Na2AgP [Cmcm], K substituting for Na, 1 in 16 | SevenNet-0 (machine-learned potential) | substitution energy E_sub 0.12 eV
Y4AgIn [P4/mmm, #123], Pd-on-Ag substitution (Pd_{Ag}), 1 in 4 | r²SCAN | substitution energy E_sub -1.06 eV
ZnIn2 [Fm-3m, #225], Ge-on-In substitution (Ge_{In}), 1 in 16 | r2SCAN+SOC (remark: doubtful) | substitution energy E_sub 0.57 eV
Mg2Pt9Ag [P4/mmm], Au substituting for Mg, 1 in 8 | HSE | substitution energy E_sub 2.91 eV
In7Te10 [R32], Fe substituting for In (site 1 of 3), 1 in 14 | vdW-DF2 (remark: doubtful: it includes the strain energy of another functional's geometry) | substitution energy E_sub 1.52 eV
Hf3Co2Cu [P4/mmm], Cd substituting for Cu, 1 in 4 | BEEF-vdW (remark: doubtful: it includes the strain energy of another functional's geometry) | substitution energy E_sub 0.79 eV
Cd2Hg2SSe3 [R3m, #160], P-on-Se substitution (P_{Se}) (next to 3 Cd and 1 Hg), 1 in 12 | PET-OMAD-S (machine-learned potential) | substitution energy E_sub 1.53 eV
In3Ga3P2Sb4 [Cm, #8], Al-on-In substitution (Al_{In}) (site 3 of 3), 1 in 9 | r2SCAN+SOC (remark: doubtful: it includes the strain energy of another functional's geometry) | substitution energy E_sub -0.43 eV
ScSCl [Pmmn, #59], Ga-on-Sc substitution (Ga_{Sc}), 1 in 8 | HSE06+D3(BJ) (remark: doubtful: it includes the strain energy of another functional's geometry) | substitution energy E_sub 4.45 eV
Hf2ZrIrAu2Al3 [Amm2], Nb substituting for Zr, 1 in 4 | MS1 (remark: doubtful: it includes the strain energy of another functional's geometry) | substitution energy E_sub 1.19 eV
CdZnTe2 [R3m], In substituting for Zn, 1 in 7 | LDA (remark: doubtful: it includes the strain energy of another functional's geometry) | substitution energy E_sub 0.72 eV
BaSbSe2F [P21/c], Rb substituting for Ba, 1 in 8 | SevenNet-0+D3(BJ) (machine-learned potential) | substitution energy E_sub 2.95 eV
CuHg2InS4 [Pmn21, #31], Ge-on-In substitution (Ge_{In}), 1 in 4 | MACE-MPA-0+D3(BJ) (machine-learned potential) | substitution energy E_sub 1.07 eV
Pt4CuSe8 [R-3m, #166], P-on-Se substitution (P_{Se}) (3-fold site), 1 in 16 | r²SCAN | substitution energy E_sub 0.65 eV
CdHg2SSe2 [Cm, #8], Cl-on-S substitution (Cl_{S}), 1 in 6 | r2SCAN+D4 (remark: doubtful: it includes the strain energy of another functional's geometry) | substitution energy E_sub -0.11 eV
MgLa3Bi5 [P63/mcm, #193], Cd-on-Bi substitution (Cd_{Bi}) (8-fold site), 1 in 20 | r2SCAN+rVV10 | substitution energy E_sub 0.45 eV
AgCuAl6 [Fm-3m, #225], Mn-on-Cu substitution (Mn_{Cu}), 1 in 4 | GGA-PBEsol (remark: doubtful) | substitution energy E_sub -0.18 eV
In2GaAlN4 [P-42m, #111], Sn-on-Ga substitution (Sn_{Ga}), 1 in 4 | optB86b-vdW (remark: doubtful: it includes the strain energy of another functional's geometry) | substitution energy E_sub 1.59 eV
rock-salt GaTe, Au-on-Ga substitution (Au_{Ga}), 1 in 16 | TM (remark: doubtful: it includes the strain energy of another functional's geometry) | substitution energy E_sub 0.25 eV
Ti2TaCo3 [P4/mmm, #123], Nb-on-Ti substitution (Nb_{Ti}), 1 in 8 | PET-OMat-S (machine-learned potential) | substitution energy E_sub 0.92 eV
Mg2C3 [C2/m, #12], Zn-on-Mg substitution (Zn_{Mg}), 1 in 24 | GGA-PBEsol | substitution energy E_sub 1.52 eV
WC-type MoC, Si-on-C substitution (Si_{C}), 1 in 18 | LDA (remark: doubtful: it includes the strain energy of another functional's geometry) | substitution energy E_sub 2.59 eV
In6GaN7 [R-3, #148], Ti-on-In substitution (Ti_{In}), 1 in 12 | WC (remark: doubtful: it includes the strain energy of another functional's geometry) | substitution energy E_sub -3.06 eV
Nb3Te4 [P63/m, #176], Zr-on-Nb substitution (Zr_{Nb}), 1 in 12 | GGA-PBEsol | substitution energy E_sub -0.99 eV
Hf5SnSb2 [C2/c, #15], Ge-on-Sn substitution (Ge_{Sn}), 1 in 4 | LDA (remark: doubtful: it includes the strain energy of another functional's geometry) | substitution energy E_sub -0.95 eV
AgInSe2O8 [C2/m, #12], N-on-O substitution (N_{O}) (site 2 of 3), 1 in 32 | HSE | substitution energy E_sub 4.67 eV
WTi2SiC4 [P3m1, #156], Ta-on-W substitution (Ta_{W}), 1 in 4 | r2SCAN+rVV10 | substitution energy E_sub -1.47 eV
LaPS [Pnma, #62], Si-on-P substitution (Si_{P}), 1 in 8 | PET-OMat-S (machine-learned potential) | substitution energy E_sub 1.00 eV
MgTiPdIn [P4mm, #99], Ge-on-In substitution (Ge_{In}), 1 in 8 | HSE | substitution energy E_sub -0.04 eV
Na2PdO3 [C2/m, #12], Li-on-Na substitution (Li_{Na}) (site 2 of 3), 1 in 12 | SOGGA | substitution energy E_sub -0.96 eV
Ti2GeN [R-3m, #166], Si-on-Ge substitution (Si_{Ge}), 1 in 7 | r²SCAN | substitution energy E_sub 0.10 eV
CdZn3S3Te [Cm], N substituting for S (site 3 of 3), 1 in 12 | LDA (remark: doubtful: it includes the strain energy of another functional's geometry) | substitution energy E_sub 2.14 eV